formula; symmetry; system; method; ionization energy [eV]
MoSSe; Pmma, #51; free-standing 2D crystal, 1 layer; HSEsol; 6.04
As₂In₅Sb₃; Cm, #8; (010) surface plane, 4.5 Å film; LDA; 5.07